DFT results

Compound  Symmetry  System  Theory  Remark  Result
amorphous SiO2 with 4.1 OH/nm²  -  reaction O-H* + HfCl4 → O-HfCl3* + HCl at a full inhibitor layer of trimethoxy(phenyl)silane (bound by SiPh(OMe)3 + H* → SiC8H11O2* + CH4O; 2.1 per nm²), less one molecule per cell,, 1.45 nm² supercell  r²SCAN+rVV10  one patch of a glass that a learned potential made; the reference layer relaxed to a lower form; the slab has a lower form  reacting H-Cl distance at the transition state 1.39 Å; reacting Hf-O distance at the transition state 2.06 Å; reacting O-H distance at the transition state 1.49 Å; reacting Hf-Cl distance at the transition state 2.83 Å
hydroxylated monoclinic ZrO2(-111), with 4.5 bridging OH per nm²  -  reaction O-H* + HfCl4 → O-HfCl3* + HCl at a full inhibitor layer of acetylacetone (enol) (bound by Hacac + OH* → C5H7O2* + H2O; 3.0 per nm²), less one molecule per cell,, 1.33 nm² cell  ωB97M-V//r²SCAN+rVV10  not checked against measurements; the reference layer relaxed to a lower form  reaction energy (from the separated reactants to the separated products) -1.29 eV
intermediate in the aqueous cleavage of the Si-O bond of Si(OH)-O at a bridgehead of the cage Si(OSiH2O)3SiH (a cluster model of SiO2) by water  -  3 further explicit waters, in pure water, associative path; at this point: adduct  B3LYP-D4/C-PCM  -  Si-O distance (bond to the leaving group) 1.731 Å
bare monoclinic HfO2(-111)  -  surface Hf atom (bonded to 6 O, and to N of the adsorbate; 1.3 Å below the adsorbate-free surface's top heavy atom) beside reacted trisilylamine (split into SiH3 (on O) and H6NSi2 (on Hf)), coverage 0.76 per nm²  PBEsol ΔSCF on r²SCAN+rVV10 geometries  its lab check passed, but had no case like this; other products may be lower; less sure for a transition metal in a compound  core-level Hf 4f7/2 binding-energy shift (relative to the substrate's own line) -0.24 eV
bixbyite In2O3  -  chlorine replacing oxygen, using elemental reference phases for the atomic chemical potentials  HSE  not checked against measurements  formation energy with Fermi level in mid gap 1.26 eV; most stable charge with Fermi level in mid gap 1 e; formation energy with Fermi level at valence band top (charge +1) -0.05 eV
amorphous Al2O3 with 7.2 OH/nm²  -  reaction O-H* + Ru(cymene)(chd) → O-Ru(chd)(cymene·H)* (Ru(cymene)(chd) = (1,3-cyclohexadiene)(p-cymene)ruthenium), 1.11 nm² supercell  r²SCAN+rVV10  not checked against measurements; one patch of a glass that a learned potential made; the slab has a lower form  reaction energy (from the separated reactants to the adsorbed products) -0.08 eV
bare Ru(0001)  -  reaction Ru(chd)(CO)3 → Ru(chd)(CO)3* (between the inhibitors; Ru(chd)(CO)3 = tricarbonyl(1,3-cyclohexadiene)ruthenium) at a full inhibitor layer of butanal (bound by butanal → C4H7O* + ½ H2; 3.8 per nm²), less one molecule per cell,, 1.57 nm² cell  r²SCAN+rVV10  not checked against measurements; the inhibitors move aside, over an unknown barrier; the top may be a constrained point on the way into the layer  transition-state energy (relative to the separated reactants) -0.22 eV; activation barrier (from the adsorbed state) 0.51 eV
interstitial H in amorphous InGaZnO4 of low density (5.24 g/cm³)  -  168-atom sample no. 8  HSE  a learned potential made the glass; not checked against measurements; the RPA puts such levels lower in energy  transition level below conduction band (+1/-1, between each charge's most stable site, counting only the hydride at -1) -0.83 eV; transition level below conduction band (+1/-1, between each charge's most stable site) -0.62 eV
clean Mo(110)  -  surface Mo atom (bonded to 10 Mo, and to O of the adsorbate; 0.1 Å above the adsorbate-free surface's top heavy atom; one of 3 alike) beside the adsorbed product of the step OH* → O* + H* (earlier: OH is adsorbed alone), at a coverage of 0.89/nm²  r²SCAN+rVV10  the product may have lower forms  shortest bond length Mo-Mo 2.68 Å; longest bond length Mo-Mo 3.15 Å; bond length Mo-O (to the adsorbate) 2.03 Å
Zn(C2H5)F on the (111) surface of rhodium  -  -  rev-vdW-DF2  some starts fell apart, so it may be short-lived  zero-point energy change on adsorption -0.03 eV; net Bader charge on the adsorbate -0.12 e; work function change on adsorption (one adsorbate per 1.01 nm²) -0.23 eV; highest harmonic wavenumber of the adsorbate 3004 cm-1
SOCl2 adsorbed on Si(100)-(2×1), with one H on each dimer atom  -  coverage 0.85 per nm², reacted: split into SOCl (on Si) and Cl (on Si), 1 S-Cl bond opened  r²SCAN+rVV10  not checked against measurements; other products may be lower  reactive adsorption energy from the gas (negative if exothermic) -1.83 eV
reaction CH3NCH2* → CH3NCH* + H* on Si-terminated ZrSi2(021) (axes c < a < b)  -  -  harmonic transition-state theory on RPBE//rev-vdW-DF2  -  log10 of the forward rate constant in s⁻¹ (200 °C) 5.7; log10 of the forward rate constant in s⁻¹ (300 °C) 7.0; log10 of the forward rate constant in s⁻¹ (400 °C) 8.0; log10 of the backward rate constant in s⁻¹ (300 °C, per site at unit coverages) 1.9; log10 of the reaction probability per collision from the gas (300 °C) -4.7
Re  P63/mmc  slip by 1/3[2-1-10] on the (0001) plane  r²SCAN  not checked against measurements  unstable stacking fault energy (also relaxed sideways) 657 mJ/m²; fraction of the slip at the energy's maximum (also relaxed sideways) 0.3
gas-phase reaction [Re(CO)5]2 → 2 Re(CO)5  -  -  a collision-limit estimate on PBE0-D3(BJ)  not checked against measurements; the dimer is a loose pair  log10 of an upper bound on the high-pressure rate constant in s⁻¹ (200 °C) -5.5; log10 of an upper bound on the high-pressure rate constant in s⁻¹ (300 °C) -0.9; log10 of an upper bound on the high-pressure rate constant in s⁻¹ (400 °C) 2.4
Al5 Mo1  R-3c  molybdenum on the aluminum site, aluminum site at Wyckoff position 12c  PBEsol + dilute-defect thermodynamics  not checked against measurements  effective formation energy at low temperature (stoichiometric crystal) 2.16 eV
CuAu-ordered Ga0.5Al0.5As  P-4m2  germanium replacing gallium, alloy with an ordered atomic arrangement  r²SCAN  -  unpaired electrons (charge +1) 0.0; unpaired electrons (charge 0) 1
bare β-Si3N4 (0001) surface  -  surface N atom (bonded to 2 Si, and to Si of the adsorbate; 0.1 Å below the adsorbate-free surface's top heavy atom) beside the adsorbed product of the step SiMe3(NMe2) → SiMe3* + NMe2*, at a coverage of 0.67/nm²  HSE06 ΔSCF on r²SCAN+rVV10 geometries  its lab check passed, but had no case like this; the surface is metastable, as it has a lower form; the product may have lower forms  core-level N 1s binding energy (from the vacuum level of the adsorbate-free surface, calibrated to one measured line) 403.09 eV; core-level N 1s binding-energy shift (relative to the substrate's own line) 0.43 eV
Ruddlesden-Popper phase Sr2TiO4 with 2 K-for-Sr and 2 Ta-for-Ti substitutions per 4 formula units  -  lowest arrangement found, stress-free, space group P4mm, the ideal Ruddlesden-Popper cell's axes a ≤ b  LDA  not checked against measurements; its symmetry isn't settled  lattice constant a 3.891 Å; lattice constant b 3.891 Å; lattice constant c 12.584 Å; volume per formula unit 95.27 Å³; mean bond angle at the anions that join octahedra 174.4 degrees
appearance of Br⁺ from gaseous BrCN under electron impact (co-products: CN + 2 e⁻)  -  parent molecule: cyanogen bromide  B2GP-PLYP-D3(BJ)//ωB97X-D3(BJ)  this method's mean absolute error is over its lab check's limit  thermochemical threshold energy at 0 K 15.56 eV
a-In–Ga–Zn–O with cation ratio In:Ga:Zn = 2:1:2  -  O atom (bonded to 2 In, 1 Ga and 1 Zn at 2.02 to 2.12 Å), melt-quench model no. 2, without defects  r²SCAN with semicore states  such values missed their lab check; a learned potential made the glass  quadrupole coupling C_Q of ¹⁷O -1.29 MHz
one adsorbed In atom on the bare (110) surface of InP  -  -  transition-state theory on HSE06//r²SCAN+rVV10 with r²SCAN+rVV10's prefactor  the same calculation in r2SCAN+rVV10 missed its lab check on barriers  rate per path of hopping in the second easiest direction (25 °C) 41000 s⁻¹; rate per path of hopping in the second easiest direction (100 °C) 1.4e+06 s⁻¹; rate per path of hopping in the second easiest direction (250 °C) 7.4e+07 s⁻¹; rate per path of hopping in the second easiest direction (400 °C) 6.8e+08 s⁻¹
loss of one O atom from adsorbed HCHO to the Al/Ni-terminated NiAl(110) surface, leaving CH2* and O*  -  -  RPBE//rev-vdW-DF2  not checked against measurements  reaction energy (each species adsorbed separately) -0.33 eV
the gas-phase dissociative electron attachment e⁻ + SiFBr2 → SiFBr⁻ + Br  -  -  PBE0-D3(BJ)//ωB97X-D3(BJ)  not checked against measurements  thermochemical threshold energy at 0 K 1.21 eV
the gas-phase dissociation MnO(OH) → Mn(OH) + O  -  -  CCSD(T)//ωB97X-D3(BJ)  not checked against measurements  bond dissociation energy at 0 K 4.09 eV
Σ37 (750)[001] symmetric tilt grain boundary in fcc Al  -  -  RPBE  not checked against measurements  work of separation 1.45 J/m²
a-In–Ga–Zn–O with cation ratio In:Ga:Zn = 3:1:2  -  Ga atom (bonded to 4 O; 3.76 Å from the defect) at an O vacancy (charge 0; the missing O was bonded to 2 In and 1 Ga; nearest metals Ga at 1.5 Å, In at 1.8 Å, In at 2.5 Å, Ga at 3.4 Å and Zn at 3.5 Å)  r²SCAN  not checked against measurements; a learned potential made the glass; with the core hole its sign may differ  initial-state Ga 1s binding-energy shift (relative to its element's mean in the defect-free film) -0.07 eV; initial-state Ga 1s binding-energy shift (relative to the same atom without the defect) -0.24 eV
wurtzite Al0.86Sc0.14N(0001) capacitor with short-circuited Mo(111) electrodes  -  8 cation layers thick, ordered alloy with zigzag minority-cation chains, bcc Mo strained to match the film, abrupt interfaces, single domain  r²SCAN+rVV10  not checked against measurements; the electrode is strained by up to 5.8%  out-of-plane electric field in the film (negative if it opposes the polarization) -1.4 MV/cm
Ni/Si-terminated NiSi(111) with one Ni atom 0.3 Å below the surface replaced by W  -  c > a > b cell setting, W does not stay on the site when relaxed  BEEF-vdW on rescaled rev-vdW-DF2 geometries  the same calculation in rev-vdW-DF2 missed its lab check on pure metals  substitution energy (W taken from solid W, Ni returned to ferromagnetic solid Ni) 1.76 eV; segregation energy (from the like site 4.0 Å deep, negative if this site is favored) -0.04 eV
fluorinated monoclinic ZrO2(-111), with 18.0 F per nm²  -  reaction Zr* + 4 F* + 2 CH4(g) → Zr vacancy + ZrF2(CH3)2(g) + 2 HF(g) at a top Zr atom (originally bonded to already come out onto the surface, 6.4 Å from its site, and has 6 F), in a rebuilt form of the surface, 1.33 nm² cell  RPBE//r²SCAN+rVV10  r2SCAN+rVV10 missed its lab check on which materials etch; the surface has many rebuilt forms, and lower ones may exist; the surface is metastable, as it has a lower form  overall reaction energy per atom removed 5.65 eV
negative-ion formation pathway Ru(OAc) + e⁻ → OAc⁻ + Ru in the gas phase  -  -  ωB97M-V//ωB97X-D3(BJ)  not checked against measurements; an atom's spin-orbit lowering may be too small  thermochemical threshold energy at 0 K 0.69 eV
gas-phase ion-pair formation e⁻ + InF3(SMe2) → InF2(SMe2)⁺ + F⁻ + e⁻  -  -  ωB97M-V//ωB97X-D3(BJ)  not checked against measurements  thermochemical threshold energy at 0 K 8.62 eV
CH3NHC adsorbed on W(110)  -  -  rev-vdW-DF2  -  shortest bond from adsorbate C to surface W 2.06 Å; shortest bond from adsorbate N to surface W 2.30 Å; longest C-N bond length within the adsorbate 1.47 Å; N-H bond length within the adsorbate 1.02 Å; C-H bond length within the adsorbate 1.10 Å